DFT results

Crystal & Space group & Case & Functional & Remark & Result \\
\hline
Au$_2$Sn$_3$ & R$\bar{3}$c & (10$\bar{1}$1) slab, slab thickness = 8.8 Å & HSE & - & calculated bandgap 0.00 eV \\
Ga3AlB4N8 & Pm & C substituting for N (site 2 of 8), 6.25% C & PBEsol+D3(BJ) & doubtful & total spin moment per cell 0.500 μB; max. atomic spin moment m$_s$ 0.185 μB \\
Mo$_2$S$_3$Te & P2/m & neutral S vacancy (site 1 of 3), supercell size: 24 atoms, reference: pure elements & r2SCAN+D3(BJ) & - & ΔE$_f$ 3.71 eV \\
Hf$_4$SSe$_6$Te & Cm & - & r2SCAN+D3(BJ) & - & lattice parameter a 14.21 Å; unit-cell parameter b 3.765 Å; c-axis length 13.03 Å \\
YNbSi & I4/mmm & (100) surface, 5.9 Å film & HISS & - & calculated bandgap 0.00 eV \\
CdHg3ZnS5 & Cm & neutral Hg-on-S antisite (site 1 of 5), 30-atom cell, from the pure elements & r²SCAN & - & ΔE$_f$ 4.09 eV \\
TiTa2Si2 & P4/mbm & (100) surface, 9.9 Å film & GGA-PBEsol & - & vacuum work function 4.37 eV \\
PbRb$_2$S$_4$Th & P2/m & - & HSE & - & lattice parameter a 7.439 Å; unit-cell parameter b 4.265 Å; c-axis length 8.008 Å \\
GaIr$_4$TiZn$_2$ & P4/mmm & Zr dopant on a Ti site, 1 out of 4 & vdW-DF2 & - & density of states within about 0.4 eV of the Fermi energy 0.266 states/eV per atom \\
Cd$_2$Mg$_2$S$_3$Te & R3m & (11$\bar{2}$0) slab, slab thickness = 8.4 Å & HSE & - & IP 6.23 eV \\
AgF$_2$H & R$\bar{3}$m & - & r²SCAN & - & lattice parameter a 3.677 Å; c-axis length 14.24 Å \\
ZrSnS4 & Cm & sheet, 4 layers & TM & - & calculated min. direct gap 1.036 eV \\
Sr3SeF3 & R-3 & neutral Se interstitial, 28-atom cell & HSE & - & maximum host-atom displacement 0.048 Å \\
AsB$_2$Nb$_5$ & Fmmm & neutral B vacancy, supercell size: 32 atoms, reference: pure elements & rev-vdW-DF2 & doubtful: it includes the strain energy of another functional's geometry & ΔE$_f$ 3.22 eV \\
4Hb-S$_2$Ta & P6$_3$/mmc & - & r²SCAN & - & density of states within about 0.4 eV of the Fermi energy 0.512 states/eV per atom \\
La$_5$Pd$_5$Zn$_2$ & C2/m & neutral antisite Pd on the Zn sublattice, periodic cell with 36 atoms & HSE & - & density of states within about 0.4 eV of the Fermi energy 0.523 states/eV per atom \\
VCr4Al & - & (101) film, about 8 Å thick, with W for the outermost Cr & MS-B86bl & - & vacuum work function 3.83 eV \\
CuS$_4$SrTa & P2$_1$/m & (110) slab, slab thickness = 9.2 Å & r²SCAN & - & specific surface energy 0.38 J/m^2 \\
Al$_2$InSb$_3$ & C2 & (100) slab, slab thickness = 6.7 Å & HSE & - & average nearest-neighbor distance 2.689 Å; vertical distance between the film's topmost and bottommost nuclei 4.883 Å; minimum interatomic distance 2.637 Å \\
Ti5CuAl4 & P4/mmm & (101) surface, 8.3 Å film & EAM (force field) & - & specific surface energy 1.32 J/m^2 \\
Co$_2$ScTi & Fm$\bar{3}$m & (110) slab, slab thickness = 8.5 Å & optPBE-vdW & doubtful: it includes the strain energy of another functional's geometry & specific surface energy 1.67 J/m^2 \\
NaHf2VF11 & C2/m & Br substituting for F (site 1 of 5), 1 in 22 & r²SCAN & - & total spin moment per cell 6 μB; max. atomic spin moment m$_s$ 2.429 μB \\
AgAl$_3$Ti$_2$ & Cmmm & (010) slab, slab thickness = 12.4 Å & v2-sregTM & - & density of states within about 0.2 eV of the Fermi energy 0.716 states/eV per atom \\
Au$_2$RhY & P4/mmm & neutral Y vacancy, periodic cell with 32 atoms & HSE & - & density of states within about 0.4 eV of the Fermi energy 0.224 states/eV per atom \\
BaMgS2 & - & (001) film, about 9 Å thick (on the ordered crystal's own axes), with Ca for the outermost Ba & GGA-PBEsol & - & average nearest-neighbor distance 2.569 Å; thickness between the outermost atoms 6.489 Å; nearest-neighbour separation between a substitutional atom and the host film 2.988 Å \\
Sr3Cu2Fe2As4 & P-3m1 & - & HSE & - & density of states within about 0.4 eV of the Fermi energy 0.128 states/eV per atom; spin polarisation near the Fermi level -46.84 %; max. atomic spin moment m$_s$ 3.590 μB \\
Al8P7As & Amm2 & neutral P vacancy (site 2 of 5), 32-atom cell & r²SCAN & - & max. atomic spin moment m$_s$ 0.080 μB \\
Ca$_2$Pt$_3$Si$_4$Ti & C222 & Cu dopant on a Pt site (4-fold site), 1 out of 9 & r²SCAN & - & lattice parameter a 5.811 Å; unit-cell parameter b 5.813 Å; c-axis length 10.50 Å; average bond length at the dopant site (4 nearest neighbors) 2.532 Å; volumetric strain based on volume per atom -0.041 % \\
α-Pt$_2$Si & - & - & rev-vdW-DF2 & - & density of states within about 0.4 eV of the Fermi energy 0.276 states/eV per atom \\
AlMn & P4/mmm & - & WC & - & net magnetic moment μ 1.12 μB per atom \\
Fe$_6$Ge$_4$Sc & R$\bar{3}$m & - & GGA-PBEsol & not the ground state & density of states within about 0.4 eV of the Fermi energy 0.999 states/eV per atom; spin polarisation near the Fermi level -39.12 %; Hill shear modulus 77.04 GPa; VRH Young's modulus 199.4 GPa; C$_{11}$ 300.9 GPa; C$_{12}$ 118.1 GPa \\
Y5NiSe4 & I4/m & C substituting for Se, 1 in 12 & GGA-PBEsol & - & substitutional energy 3.25 eV \\